Calculated properties

formula, space group, system, functional, remark, result
Ru2Al3, #139, uniaxially strained by -1% along [100], r²SCAN+rVV10+SOC, -, electronic density of states near the Fermi level (within about 0.2 eV) 0.251 states/eV per atom; strain-induced change in total energy 1.171 meV atom⁻¹; uniaxial stress (tension positive) -2.928 GPa
Nb2TaMo, #47, keeping the Nb2WMo lattice, DFT-PBEsol, -, electronic density of states near the Fermi level (within about 0.2 eV) 1.089 states/eV per atom; ⟨v_F⟩ 5.578 10⁵ m/s
ordered GaAs0.4Sb0.6, #160, -, WC, -, electronic density of states near the Fermi level (within about 0.2 eV) 0.034 states/eV per atom
LaAg3Ga, #8, -, DFT-PBEsol, -, "electronic density of states near the Fermi level (within about 0.2 eV) 0.460 states/eV per atom; G_H 13.84 GPa; E_Hill 39.23 GPa; intraband plasma frequency ω_p (isotropic average) 3.968 eV; product of resistivity and electron mean free path, averaged over directions 17.50 10⁻¹⁶ Ω m²; ν (Hill average) 0.417"
PdAuAgIn, I-4m2, -2.4% biaxial strain in the (100) plane, DFT-HSE06, -, electronic density of states near the Fermi level (within about 0.2 eV) 0.286 states/eV per atom; ⟨v_F⟩ 12.65 10⁵ m/s; strain-induced change in total energy 7.418 meV atom⁻¹; average of the two in-plane principal stresses (tension taken as positive) -3.332 GPa
YScCu2Ga2, #164, -, vdW-DF3-opt1, -, electronic density of states near the Fermi level (within about 0.2 eV) 0.490 states/eV per atom
CMo2, #164, "(10-10) biaxial strain, ε = +0.75%", DFT-r2SCAN, -, electronic density of states near the Fermi level (within about 0.2 eV) 0.478 states/eV per atom; ⟨v_F⟩ 6.389 10⁵ m/s; strain-induced change in total energy 2.489 meV atom⁻¹; average of the two in-plane principal stresses (tension taken as positive) 4.194 GPa
TaPd2, Immm, -, DFT-r2SCAN, -, electronic density of states near the Fermi level (within about 0.2 eV) 0.557 states/eV per atom; ⟨v_F⟩ 5.415 10⁵ m/s
MgLu2Zn, P4/mmm, on the lattice of MgLa2Zn, PBEsol+SOC, -, electronic density of states near the Fermi level (within about 0.2 eV) 0.922 states/eV per atom; ⟨v_F⟩ 2.995 10⁵ m/s
HfLi3CuZn, #160, -, HSE03+SOC, -, electronic density of states near the Fermi level (within about 0.2 eV) 0.187 states/eV per atom
Ag2SnSe3, Imm2, -, TPSS, -, electronic density of states near the Fermi level (within about 0.2 eV) 0.082 states/eV per atom
BaLaNiO4, #107, -, MGGAC, -, electronic density of states near the Fermi level (within about 0.2 eV) 0.160 states/eV per atom
Hf2NbC2, #166, -, WC, -, electronic density of states near the Fermi level (within about 0.2 eV) 0.668 states/eV per atom
V4ZnAlN2, #187, -, TM, doubtful: the cell isn't fully relaxed, electronic density of states near the Fermi level (within about 0.2 eV) 0.612 states/eV per atom
Zr3Se4Te2, #164, -, HSE06+D3(BJ), -, electronic density of states near the Fermi level (within about 0.2 eV) 0.116 states/eV per atom
TaRh2Ni, #123, -, HSE12s, -, electronic density of states near the Fermi level (within about 0.2 eV) 0.680 states/eV per atom; ⟨v_F⟩ 3.391 10⁵ m/s
ZrCoPtZn, F-43m, -, MS-B86bl, -, electronic density of states near the Fermi level (within about 0.2 eV) 0.319 states/eV per atom; ⟨v_F⟩ 5.007 10⁵ m/s; spin polarization around the Fermi energy 73.67 %; maximum spin magnetic moment on a single atom 1.378 μB
RuNi3Ge2, P4mm, -, HISS, -, electronic density of states near the Fermi level (within about 0.2 eV) 0.276 states/eV per atom
PtNiS4, #12, -, optB88-vdW, -, electronic density of states near the Fermi level (within about 0.2 eV) 0.318 states/eV per atom; G_H 35.16 GPa; E_Hill 87.58 GPa; ν (Hill average) 0.245
Mg4La, I4/m, -, DFT-r2SCAN, -, "electronic density of states near the Fermi level (within about 0.2 eV) 0.427 states/eV per atom; intraband plasma frequency ω_p (isotropic average) 3.156 eV; in-plane Drude plasma frequency 3.016 eV; unscreened plasma frequency along c 3.420 eV; product of resistivity and electron mean free path, averaged over directions 23.65 10⁻¹⁶ Ω m²; ab-plane ρ × λ 24.75 10⁻¹⁶ Ω m²"
Zn2PtAg, #47, -, HISS, -, electronic density of states near the Fermi level (within about 0.2 eV) 0.239 states/eV per atom; ⟨v_F⟩ 11.78 10⁵ m/s
BaIrSiO6, #149, -, MN15-L, -, electronic density of states near the Fermi level (within about 0.2 eV) 0.125 states/eV per atom; spin polarization around the Fermi energy 66.32 %; maximum spin magnetic moment on a single atom 1.713 μB
InGa2N2As, #156, under 15 GPa pressure, DFT-HSE06, -, electronic density of states near the Fermi level (within about 0.2 eV) 0.063 states/eV per atom
ordered Zn0.8Hg0.2O, #87, -, AM05, -, electronic density of states near the Fermi level (within about 0.2 eV) 0.100 states/eV per atom